PBE0 gives Sb2S7 (P-1) (-1% biaxial strain in the (001) plane) a computed Eg^dir of 2.701 eV.
DFT-HSE06 gives Rb2MgMnF6 (Fm-3m) (AFM, alternating (001) planes) a magnetization M of 0.00 μ_B/atom.
DFT-r2SCAN gives aluminum monoxide (P41212) a volume per atom of 15.1 Å³ per atom.
MACE-MPA-0 (machine-learned potential) predicts that IrRh2Fe3Pd2 (Fmmm) has a bulk elastic modulus of 197 GPa.
DFT-HSE06 gives In3GaAs3Sb (P4/mmm) an electronic density of states near the Fermi level (within about 0.2 eV) of 0.432 states/eV per atom.
rev-vdW-DF2 predicts that Hf3Ge3S2Se10 (Cm) has a formation energy per atom of -0.73 eV/atom.
DFT-r2SCAN predicts that NiAgCu12Ge2 (Imm2) (biaxially strained by -2.4% in the (001) plane) has an a-axis lattice constant of 5.049 Å, a b lattice parameter of 8.238 Å, a length of lattice vector c of 9.172 Å, a density ρ of 9.351 g/cm3, a mean nearest-neighbour (NN) spacing of 2.486 Å and a minimum first-shell distance around Cu of 2.455 Å.
PBEsol+D3(BJ) predicts that LiAlSiGeO6 (P2) ((010) plane strained biaxially by +1%, remaining dimensions unchanged) has a computed energy gap of 4.30 eV.